DFT results

When CoNiCu$_2$ (space group Pmmm) is calculated with MACE-MPA-0 (machine-learned potential), the cell volume per atom is 11.5 Å³ per atom.
When PbSiGe$_2$ (space group P3m1) is calculated with DFT-PBE, the lattice parameter a is 4.222 angstrom, the cell length c is 21.19 angstrom, the ρ$_{calc}$ is 5.795 g/cm3 and the average nearest-neighbour interatomic distance is 2.553 angstrom.
We ran PBE+D3(BJ) on SnPtSe4 (space group P-3m1) (remark: doubtful: it relaxed to a cell whose proportions differ from the given one's by over 8%) and found that its c-axis resistivity scaling figure of merit (ρ$_{0λ}$) is 71.76 10⁻¹⁶ Ω m².
We ran DFT-PBE on HfGeSi$_4$N$_8$ (space group I-4) ((001) in-plane biaxial strain of -3%) and found that its strain energy is 15.06 meV atom⁻¹ and its mean in-plane stress σ$_∥$ (positive = tensile) is -7.273 GPa.